compound & method & nearest-neighbour distance from adsorbate Pt to surface Pt [Å] & minimum adsorbate–surface C–Pt distance [Å] & largest Pt-C bond length inside the adsorbate [Å] & largest C-C bond length inside the adsorbate [Å] \\
\hline
Pt(CH2CHCH2)(CH2CHCH) on Pt(111) & rev-vdW-DF2 & 2.60 & 2.08 & 2.19 & 1.47 \\